First-principles data

At the PBEsol + defect scattering theory level, Ag on Ti's site in TiSi2 [Fddd] (with a the shortest axis and c the longest) (remark: not checked against measurements) shows an average residual resistivity per at.% over crystal directions, dilute limit of 41.7 μΩ cm per at.%.
At the LAK on r2SCAN geometries level, an O atom (bonded to 1 In and 2 Ga; to 2 In and 2 Ga without the defect; 3.41 Å from the defect) at interstitial H (charge -1; as a hydroxyl; nearest metals In at 2.6 Å, In at 2.7 Å, Ga at 2.8 Å, In at 2.8 Å and In at 3.0 Å) in amorphous indium-gallium oxide (1:1 In:Ga) (remark: such values missed their lab check; a learned potential made the glass; the structure isn't a minimum in HSE06; metals trap two of the electrons, and in HSE06 such forms are almost never as stable as charge +1; includes a lasting rearrangement of the glass) shows a ¹⁷O quadrupolar coupling constant C_Q of 3.51 MHz.
According to r2SCAN with semicore states, a Ga atom (bonded to 5 O at 1.82 to 2.10 Å) in amorphous In-Ga oxide (In:Ga = 3:1) (defect-free, quenched sample 4) (remark: such values missed their lab check; a learned potential made the glass) has a C_Q(⁷¹Ga) of 17.2 MHz.
According to r2SCAN-D4//ωB97X-D3(BJ), the gas-phase reaction MoOF4 + Si(OH)(OSiH3)3 → MoO(OSi(OSiH3)3)F3 + HF (second reactant: a molecular model of a lone silanol; surface modeled: silica) (remark: not checked against measurements) has a ΔH‡ (298 K, singlet path, vs. separated reactants) of 1.0 kJ/mol.
At the r2SCAN meta-GGA level, the (111) surface of C [Fd-3m] (18.5 Å slab, relaxed in the 1×1 cell, cut between atomic planes 1.54 Å apart, for the outermost C atom) shows a vertical shift from the bulk lattice site (positive towards the vacuum) of -0.07 Å, an in-plane shift Δr∥ from the bulk lattice site of 0.00 Å, a QTAIM atomic charge of -0.02 e, a nearest-neighbour C-C distance of 1.496 Å and a local magnetic moment of 0.52 Bohr magnetons.
According to scalar-relativistic r2SCAN, a system of two uncharged In atoms in free space (lowest state found, E_int/Vnn, with Vnn the nuclear repulsion energy) (remark: not checked against measurements) has a screening function φ(0.8 Å) of 0.0156, a screening function φ(0.9 Å) of 0.0110, a screening function φ(1 Å) of 0.00798, a screening function φ(1.1 Å) of 0.00577, a screening function φ(1.2 Å) of 0.00406 and a screening function φ(1.3 Å) of 0.00283.
At the transition-state theory on r2SCAN+rVV10 level, the reaction GeH4(g) → GeH3* + H* (dissociative adsorption) at the two atoms of one dimer (bare Si and bare Si) on adsorbate-free Si0.75Ge0.25(001)-(2×1) with its in-plane lattice constrained to that of Si (−1.0%) (lateral cell area of 2.36 nm²) (remark: this method missed its lab check on barriers; one random arrangement of the alloy) shows a log10 of the gas-surface reaction rate in s⁻¹ per free site at a reactant gas pressure of 1 Torr and 400 °C of 2.8, a log10 of the gas-surface reaction rate in s⁻¹ per free site at a reactant gas pressure of 1 Torr and 600 °C of 2.9, a log10 of the gas-surface reaction rate in s⁻¹ per free site at a reactant gas pressure of 1 Torr and 800 °C of 3.0, a log10 of the gas-surface reaction rate in s⁻¹ per free site at a reactant gas pressure of 1 Torr and 1000 °C of 3.1, a log10 of the rate coefficient in s⁻¹ for crossing the barrier out of the adsorbed state at 400 °C of 9.6 and a log10 of the rate coefficient in s⁻¹ for crossing the barrier out of the adsorbed state at 600 °C of 10.2.
At the r2SCAN ΔSCF level, an In atom (with a share of the trapped electrons; neighbours O at 2.22, 2.27, 2.31 and 2.62 Å; nearest metal Zn at 2.91 Å; 2.6 Å from the defect) at an O vacancy holding one H (charge -1; as H on metal; the missing O was bonded to 4 In; nearest metals In at 1.7 Å, In at 2.2 Å, In at 2.3 Å, In at 2.6 Å and In at 3.7 Å) in amorphous mixed oxide of indium, gallium and zinc in the atomic proportions 5:1:6 (remark: not checked against measurements; a learned potential made the glass; it may ionize in a larger cell; metals trap two of the electrons, and in HSE06 such forms are almost never as stable as charge +1; without the cell's charged background, about 0.2 eV higher per unit of positive charge) shows a core-electron binding energy shift ΔCEBE of In 3d from the In mean in the defect-free film of -0.66 eV.
According to DD-r2SCAN, a pair made of a F interstitial and a B substitutional on Ga in wurtzite GaN [P6_3mc, #186] (lowest-energy structure taken separately for each charge) (remark: not checked against measurements) has a defect relaxation volume in charge state -1 at EF = E_VBM of 2.3 Å³, a charge-state -1 relaxation volume, Fermi level pinned to the conduction band edge of -3.7 Å³, a dΔE_f/dε for (001) in-plane biaxial strain (positive in tension), q = -1, εF = 0 at the VBM of 270 meV/% and a ∂E_form/∂ε for [100] uniaxial loading with free lateral relaxation, tensile strain positive, charge -1, Fermi energy at the VBM of 91 meV/%.
According to r2SCAN+rVV10, EtCOOH adsorbed on bare β-Mo2N(001) (molecular adsorbate, areal density 0.69 nm⁻²) (remark: the surface is metastable, as it has a lower form) has a distortion energy of the surface on adsorption of 0.32 eV, an adsorbate preparation energy of 3.52 eV, a ΔE_int of the deformed adsorbate and slab of -5.80 eV and a nonlocal vdW term of the adsorption energy of -0.49 eV.
According to r2SCAN+rVV10, N2H4 adsorbed on fluorinated monoclinic HfO2(-111), with 18.3 F per nm² (coverage 0.76 per nm², intact) (remark: not checked against measurements; the surface is metastable, as it has a lower form; a bond of the surface opens) has an Ead (negative values indicate attraction to the surface) of -1.70 eV.
According to ωB97M-V//r2SCAN+rVV10, thiophene adsorbed on bare anatase TiO2(101) (molecular adsorbate, areal density 0.86 nm⁻²) (remark: not checked against measurements) has an Ead (negative values indicate attraction to the surface) of -0.72 eV.
At the r2SCAN-D4/SMD//B3LYP-D4 level, the aqueous cleavage of the Si-O bond of Si(OH)2F-OSi(OH)3 (a cluster model of SiO2) by acid hydrolysis with H3O⁺ (3 further explicit waters, etchant at 1 mol/L, associative path) (remark: this method missed its lab check; the change with temperature is unreliable; probably too high, as the hydronium must stay beside the bond) shows a log10 of the pseudo-first-order Eyring rate constant per bond in s⁻¹ at 80 °C and 1 mol/L etchant of 0.5 and a log10 of the pseudo-first-order Eyring rate constant per bond in s⁻¹ at 160 °C and 1 mol/L etchant of 0.6.
At the r2SCAN meta-GGA level, the FeB-type TiSi(010) / F (7.7 atoms/nm²) / FeB-type TiSi(010) stack (bottom layer named first, in-plane close-packed directions parallel) (remark: this method missed its lab check; an idealized interface; it has moments that may be an artifact) shows a W_sep,min of 1.28 J m⁻².
According to RPBE + Boltzmann transport with electron-phonon scattering, barium nitride (Ba2N) [R-3m, #166] (remark: the same calculation in r2SCAN missed its lab check; without dispersion, so weakly bound layers or chains may lie too far apart) has an electrical resistivity due to phonon scattering at 295 K, current along a of 53.8 μΩ·cm, a ρph along the c axis at 295 K of 922 μΩ·cm, an electron-phonon resistivity ρe-ph at 295 K (inverse of the orientationally averaged conductivity) of 78.4 μΩ·cm and an electron mean free path λ at 295 K, from the ρλ product and the phonon-limited resistivity of 4.48 nm.
At the rev-vdW-DF2//r2SCAN+rVV10 level, the reaction Zr* + 4 F* + NH3(g) → Zr vacancy + ZrF4(NH3)(g) at a top Zr atom (originally bonded to already come out onto the surface, 6.4 Å from its site, and has 6 F) on F-terminated m-ZrO2(-111) (18.0 F nm⁻²) (after surface restructuring, in a cell of 1.33 nm²) (remark: not checked against measurements; the surface has many rebuilt forms, and lower ones may exist; the surface is metastable, as it has a lower form) shows a ΔE_rxn per atom removed (overall reaction) of 1.08 eV.
According to ωB97M-V with measured sublimation enthalpies and rev-vdW-DF2's formation energy of the solid, the reaction 3 Ir(Me-amd)(CO)2(g) + 5/3 Si3H8(g) → Ir3Si5(s) + 3 CH3CHNCH3(g) + 3 HCN(g) + 6 CO(g) + 49/6 H2(g) (Me-amd: N,N'-dimethylacetamidinate) (remark: this method missed its lab check) has a change in enthalpy on reaction, ΔH, at 298 K of -0.18 eV.
At the r2SCAN with HSE06 band edges level, a Br substitutional on C in 4H-SiC [P6_3mc, #186] (2b site, 4 Si neighbours, mean distance 1.88 Å, μi = μi(elemental phase)) (remark: not converged with the cell's size; an unsure finite-size correction; not checked against measurements) shows an E_form (EF at midgap) of 6.42 eV and a stable charge state q at midgap EF of 3 e.
According to r2SCAN+rVV10, a C atom (bonded to 3 H and N; one of 3 alike) of intact adsorbed NMe3 on Mo(110) (clean surface) (adsorbed at a surface density of 0.89 × 10¹⁴ per cm²) has a minimum bond distance r_min(C–H) of 1.09 Å, a largest bonded C–H distance of 1.10 Å, a d(C–N) of 1.48 Å and a Δz above the uppermost heavy atom of the adsorbate-free surface of 3.0 Å.
According to HISS, an O vacancy with added 2 F near the interface of orthorhombic Hf0.5Zr0.5O2(100) on amorphous SiO2 (0.3 Å beyond interface 1, inside orthorhombic Hf0.5Zr0.5O2) (remark: one site in one model; the defect moves or rebonds away from this site; not checked against measurements) has a binding energy of 2 F relative to free atoms (positive = bound), in charge state +2 before and after of 5.06 eV, a binding energy (positive if bound) relative to 2 free F atoms (Fermi level at the VBM of orthorhombic Hf0.5Zr0.5O2) of 5.06 eV and a binding energy (positive if bound) relative to 2 free F atoms (Fermi level at mid-gap of orthorhombic Hf0.5Zr0.5O2) of 8.20 eV.
At the HSE06 hybrid DFT level, diffusion of interstitial F in C-type Y2O3 (path: the lowest for long-range travel, charge -1) (remark: not checked against measurements) shows an activation barrier for hopping of 1.89 eV.
At the r2SCAN meta-GGA level, an O atom (bonded to 1 In and 3 Zn; 3.69 Å from the defect) at interstitial H (charge -1; as H on metal; nearest metals Zn at 1.7 Å, Zn at 1.8 Å, Zn at 2.5 Å, Zn at 2.6 Å and Zn at 3.0 Å) in amorphous In-Zn oxide (In:Zn = 1:3) (remark: such values missed their lab check; a learned potential made the glass; usually not the lowest form at this charge; includes a lasting rearrangement of the glass; the sign means little, as η is near 1) shows a ¹⁷O quadrupolar coupling constant C_Q of 1.35 MHz and an asymmetry parameter of the nuclear quadrupole interaction of 0.93.
At the transition-state theory on r2SCAN+rVV10 level, the reaction O-H* + HfCp(OMe)3 → O-Hf(C5H5)(OMe)2* + MeOH (HfCp(OMe)3 = (cyclopentadienyl)trimethoxohafnium) on a-Al2O3 slab with 7.2 surface OH per nm² (1.11 nm² slab cell, gas phase at 10 Pa) (remark: this method missed its lab check on sticking probabilities; a lower path may exist; one patch of a glass that a learned potential made; the slab has a lower form) shows a lg(r_net / s⁻¹) per site, competing pathways excluded, T = 150 °C of 4.1, a lg(r_net / s⁻¹) per site, competing pathways excluded, T = 250 °C of 4.1, a lg(r_net / s⁻¹) per site, competing pathways excluded, T = 350 °C of 4.1 and a lg(r_net / s⁻¹) per site, competing pathways excluded, T = 450 °C of 4.0.
According to GGA-PBEsol, Pd vacancy in PdAl [P213] (remark: the same calculation in r2SCAN missed its lab check on diffusion in compounds) has an activation barrier for hopping of 2.03 eV and an activation enthalpy of diffusion, ΔHf + ΔHm, at stoichiometry and 300 °C of 3.68 eV.
At the rev-vdW-DF2 level, AlH/Rh(111) (remark: this method missed its lab check) shows an E_f relative to Al(s) and H2(g) of -1.44 eV.
At the ωB97M-V//r2SCAN+rVV10 level, the etch step *In + *PH + HCl(g) + H2O(g) → *In-Cl + *PH-H + H2O(g) (HCl splitting its H-Cl bond over In and PH, with H2O as the proton's relay) on InP(100)-(2×2), ending in P dimers with one H each (A = 1.39 nm² per surface cell) (remark: not checked against measurements; a lower path may exist) shows an activation energy from the adsorbed state of 0.84 eV, an ETS − E_separated reactants of 0.08 eV and a barrier for the reverse step, starting from the adsorbed products of 1.33 eV.
According to a collision-limit estimate on ωB97M(2)//PBE0-D3(BJ), the gas-phase reaction Hf(MeCp)F3 → Hf(MeCp)F2 + F (remark: not checked against measurements) has a common logarithm of an upper bound on the high-pressure-limit rate constant in s⁻¹ at 200 °C of -54.2, a common logarithm of an upper bound on the high-pressure-limit rate constant in s⁻¹ at 300 °C of -41.8 and a common logarithm of an upper bound on the high-pressure-limit rate constant in s⁻¹ at 400 °C of -33.1.
According to TASK on r2SCAN geometries, the extrinsic stacking fault on (111) in zinc selenide (ZnSe) [F-43m, #216] (repeat distance 52 Å) (remark: not checked against measurements) has a calculated band gap of the perfect crystal of 2.937 eV.
According to GGA-PBEsol, the (111)/(110) interphase boundary between fcc copper and CsCl-structure RuAl (lower crystal first, 12:5 ratio of surface cells, max. strain 1.9%, 5° between close-packed directions of adjacent crystals) (remark: the same calculation in r2SCAN missed its lab check; an idealized interface) has a work of adhesion between the lower Cu and the upper RuAl of 3.50 J m⁻².
At the transition-state theory on rev-vdW-DF2//r2SCAN+rVV10 level, tetrakis(dimethylamido)hafnium adsorbed on a full inhibitor layer of HCOOH (bound by HCOOH → CHO2* + ½ H2; 7.6 per nm²) on bare Ru(0001) slab (1.57 nm² slab cell, gas phase at 10 Pa) (remark: not checked against measurements; with estimated vibrations) shows a log₁₀ of the equilibrium fractional surface coverage of the undissociated molecule at 250 °C, reactions excluded of -8.4.
At the HSE06 on r2SCAN geometries level, an O atom (bonded to 4 In; to 3 In without the defect; 3.45 Å from the defect) at interstitial H (charge -1; as a hydroxyl; nearest metals In at 2.6 Å, In at 2.7 Å, In at 2.7 Å, In at 2.8 Å and In at 2.9 Å) in amorphous mixed oxide of indium, gallium and zinc in the atomic proportions 10:1:1 (remark: such values missed their lab check; a learned potential made the glass; it may ionize in a larger cell; metals trap two of the electrons, and in HSE06 such forms are almost never as stable as charge +1) shows a ¹⁷O quadrupolar coupling constant C_Q of -2.38 MHz.
At the ωB97M-V/SMD//B3LYP-D4 with no outer waters level, the aqueous conversion of [MnF(OH)(H2O)4]⁺ (octahedral, quintet) to [MnF(OH)(H2O)3]⁺ (square pyramidal, quintet) (any H2O consumed or released counted as liquid water) (remark: not checked against measurements) shows a standard Gibbs free energy change at 25 °C of 24.0 kJ/mol.